Computed values

Crystal, Case, Functional, EA (semi-local DFT) [eV], Semilocal IP [eV], measured
chalcopyrite CdSiAs2, (110) surface, r²SCAN+rVV10, 4.20, 5.17, "CdSiAs2 (chalcopyrite, I-42d): electron affinity 3.85 eV"